First-principles data

Formula; System; Theory; Remark; Result
initially bare tetragonal SrTiO3(001), SrO-ended, after replacing 0.8 O per nm² by S; reaction O(surface) + 1/2 S2(g) → S(surface) + 1/2 O2(g), periodic surface cell, 1.21 nm² in area; RPBE//r²SCAN+rVV10; not checked against measurements; cumulative average reaction energy up to this coverage, starting from zero 0.31 eV
N/Ru(10-10) with 2.2 N atoms nm⁻² adsorbed on the originally clean surface; reaction 1/2 N2(g) → N(surface), periodic surface cell, 0.92 nm² in area; r²SCAN+rVV10; "this method missed its lab check; r2SCAN+rVV10's magnetism here may be an artefact"; "cumulative average reaction energy up to this coverage, starting from zero -0.80 eV; ΔE_r averaged over the coverage interval starting at 1.1 nm⁻² and ending at this coverage -0.83 eV"
GaN(0001) with F at three quarters of a monolayer relative to top Ga, after HF adsorption of 1.9 per nm²; reaction HF(g) → HF(surface, split or whole), periodic surface cell, 1.05 nm² in area; r²SCAN+rVV10; "not checked against measurements; a rebuilt layer, which a real surface needn't reach; the polar slab has an unscreened field"; "cumulative average reaction energy up to this coverage, starting from zero -1.73 eV; ΔE_r averaged over the coverage interval starting at 1.0 nm⁻² and ending at this coverage -2.14 eV"
4H-SiC(0001):H (one H per top Si atom) following adsorption of 6.1 HF per square nanometre; reaction HF(g) → HF(surface, split or whole), periodic surface cell, 0.98 nm² in area; RPA@PBEsol//r²SCAN+rVV10; "r2SCAN+rVV10 missed its lab check on metals; a rebuilt layer, which a real surface needn't reach; on the hexagonally stacked one of this polytype's two terraces"; cumulative average reaction energy up to this coverage, starting from zero -0.93 eV
bare GaAs(110) following hydrogen adsorption, 1.5 × 10¹⁴ cm⁻² H added; reaction H(g) → H(surface), periodic surface cell, 1.35 nm² in area; rev-vdW-DF2//r²SCAN+rVV10; r2SCAN+rVV10 missed its lab check on metals; cumulative average reaction energy up to this coverage, starting from zero -2.43 eV
I/Au(100) with 0.7 I atoms nm⁻² adsorbed on the originally clean surface; reaction I(g) → I(surface), periodic surface cell, 1.34 nm² in area; r²SCAN+rVV10; this method missed its lab check; cumulative average reaction energy up to this coverage, starting from zero -2.57 eV
Ge(100)-(2×1):Cl (one Cl per dimer atom) with 6.3 O per nm² adsorbed; reaction O(g) → O(surface), periodic surface cell, 1.28 nm² in area; RPBE//r²SCAN+rVV10; "r2SCAN+rVV10 missed its lab check on metals; a rebuilt layer, which a real surface needn't reach"; cumulative average reaction energy up to this coverage, starting from zero -4.84 eV
O/Ir(100) with 20.4 O atoms nm⁻² adsorbed on the originally clean surface; reaction O(g) → O(surface), periodic surface cell, 1.18 nm² in area; r²SCAN+rVV10; "this method missed its lab check; a rebuilt layer, which a real surface needn't reach; r2SCAN+rVV10's magnetism here may be an artefact; this coverage is unstable against its neighbours, or a lower structure was missed"; cumulative average reaction energy up to this coverage, starting from zero -4.25 eV
initially bare Si₀.₅Ge₀.₅(100)-p(2×2) with buckled dimers after adsorption of 6.5 O per nm²; reaction O(g) → O(surface), periodic surface cell, 1.23 nm² in area; HSE06//r²SCAN+rVV10; "r2SCAN+rVV10 missed its lab check on metals; a rebuilt layer, which a real surface needn't reach; one random arrangement of the alloy"; cumulative average reaction energy up to this coverage, starting from zero -6.72 eV
rearranged form of α-cristobalite SiO2(101) with NH2, after replacing 2.5 NH2 per nm² by F; reaction NH2(surface) + 1/2 F2(g) → F(surface) + 1/2 N2(g) + H2(g), 1.63 nm² cell; HSE06//r²SCAN+rVV10; "not checked against measurements; the surface is metastable, as it has a lower form"; cumulative average reaction energy up to this coverage, starting from zero -2.65 eV
rearranged form of bare C54-TiSi2(001), after adsorbing 7.7 N per nm²; reaction 1/2 N2(g) → N(surface), 1.57 nm² cell; RPBE//r²SCAN+rVV10; "not checked against measurements; a rebuilt layer, which a real surface needn't reach"; "cumulative average reaction energy up to this coverage, starting from zero -0.95 eV; ΔE_r averaged over the coverage interval starting at 5.1 nm⁻² and ending at this coverage -0.85 eV"
β-Si₃N₄(10-10) terminated by 4.5 NH₂ and 4.5 NH per nm², after substitution of 3.0 NH₂ per nm² by Br; reaction NH2(surface) + HBr(g) → Br(surface) + NH3(g), periodic surface cell, 1.32 nm² in area; HSE06//r²SCAN+rVV10; not checked against measurements; "cumulative average reaction energy up to this coverage, starting from zero -0.03 eV; ΔE_r averaged over the coverage interval starting at 1.5 nm⁻² and ending at this coverage 0.08 eV"
initially bare Al(100), after adsorbing 9.4 N per nm²; reaction N(g) → N(surface), 1.27 nm² cell; r²SCAN+rVV10; "this method missed its lab check; a rebuilt layer, which a real surface needn't reach"; cumulative average reaction energy up to this coverage, starting from zero -6.89 eV
(-111) surface of monoclinic HfO₂, bare at first, after ligand exchange of 6.9 O per nm² at a ratio of 2 Br per O; reaction O(surface) + 2 HBr(g) → 2 Br(surface) + H2O(g), periodic surface cell, 1.31 nm² in area; RPA@PBEsol//r²SCAN+rVV10; "not checked against measurements; a rebuilt layer, which a real surface needn't reach"; cumulative average reaction energy up to this coverage, starting from zero -0.56 eV
initially bare bixbyite-type Y₂O₃(111) after O → 2 Br exchange at 0.5 O sites per nm²; reaction O(surface) + 2 HBr(g) → 2 Br(surface) + H2O(g), periodic surface cell, 1.94 nm² in area; HSE06//r²SCAN+rVV10; not checked against measurements; cumulative average reaction energy up to this coverage, starting from zero -3.73 eV
initially bare α-Al2O3(1-102), after replacing 1.6 O per nm² by 2 Cl each; reaction O(surface) + 2 HCl(g) → 2 Cl(surface) + H2O(g), 1.22 nm² cell; (RPA+rSE)@PBEsol//r²SCAN+rVV10; "not checked against measurements; a rebuilt layer, which a real surface needn't reach"; cumulative average reaction energy up to this coverage, starting from zero -1.09 eV
O/Ta(110) with 13.0 O atoms nm⁻² adsorbed on the originally clean surface; reaction H2O(g) → O(surface) + H2(g), periodic surface cell, 0.92 nm² in area; rev-vdW-DF2//r²SCAN+rVV10; r2SCAN+rVV10 missed its lab check; cumulative average reaction energy up to this coverage, starting from zero -2.27 eV
AlN(10-10), with one OH on each top Al and one H on each top N, after replacing 1.1 OH per nm² by Br; reaction OH(surface) + HBr(g) → Br(surface) + H2O(g), 0.93 nm² cell; r²SCAN+rVV10; "not checked against measurements; the starting surface has a lower form"; cumulative average reaction energy up to this coverage, starting from zero -0.18 eV
initially bare Ag(111), after adsorbing 6.9 N per nm²; reaction NH3(g) → N(surface) + 3/2 H2(g), 0.86 nm² cell; r²SCAN+rVV10; "this method missed its lab check; a rebuilt layer, which a real surface needn't reach"; cumulative average reaction energy up to this coverage, starting from zero 3.43 eV
bare InP(110) following oxygen adsorption, 4.1 × 10¹⁴ cm⁻² O added; reaction 1/2 O2(g) → O(surface), periodic surface cell, 1.47 nm² in area; r²SCAN+rVV10; "this method missed its lab check on metals; a rebuilt layer, which a real surface needn't reach"; "cumulative average reaction energy up to this coverage, starting from zero -3.08 eV; ΔE_r averaged over the coverage interval starting at 2.0 nm⁻² and ending at this coverage -3.29 eV"
initially unpassivated cubic TaN(100) with fluorine adsorbed to an areal density of 15.6 atoms/nm²; reaction HF(g) → F(surface) + 1/2 H2(g), periodic surface cell, 0.77 nm² in area; r²SCAN+rVV10; "not checked against measurements; a rebuilt layer, which a real surface needn't reach; r2SCAN+rVV10's magnetism here may be an artefact; the slab may be too thin; the starting surface has a lower form"; cumulative average reaction energy up to this coverage, starting from zero -1.87 eV
initially bare Si(111), with adatoms and rest atoms (2×2), after adsorbing 3.9 F per nm²; reaction 1/2 F2(g) → F(surface), 1.53 nm² cell; rev-vdW-DF2//r²SCAN+rVV10; r2SCAN+rVV10 missed its lab check on metals; "cumulative average reaction energy up to this coverage, starting from zero -4.57 eV; ΔE_r averaged over the coverage interval starting at 2.6 nm⁻² and ending at this coverage -4.45 eV"
hydroxylated (-111)-oriented monoclinic ZrO₂ with 4.5 bridging OH nm⁻², plus 3.0 adsorbed HCl nm⁻²; reaction HCl(g) → HCl(surface, split or whole), periodic surface cell, 1.33 nm² in area; RPBE//r²SCAN+rVV10; "not checked against measurements; a rebuilt layer, which a real surface needn't reach"; "cumulative average reaction energy up to this coverage, starting from zero -1.09 eV; ΔE_r averaged over the coverage interval starting at 1.5 nm⁻² and ending at this coverage -0.97 eV"
initially bare diamond(100), with symmetric dimers (2×1), after adsorbing 11.9 HF per nm²; reaction HF(g) → HF(surface, split or whole), 1.01 nm² cell; r²SCAN+rVV10; "this method missed its lab check on metals; r2SCAN+rVV10's magnetism here may be an artefact"; "cumulative average reaction energy up to this coverage, starting from zero -2.32 eV; ΔE_r averaged over the coverage interval starting at 7.9 nm⁻² and ending at this coverage -0.39 eV"